Simulation summary

Within DFT (r2SCAN), ordered TiRh2Si0.5Ge0.5 in No. 65 ((001) in-plane biaxial strain of -0.75%) (remark: without LO-TO splitting) is found to have a top optical phonon of 360 cm⁻¹.
Cs2Ag2HfSe3S in P1 was studied in DFT (r2SCAN), where its static permittivity equals 8.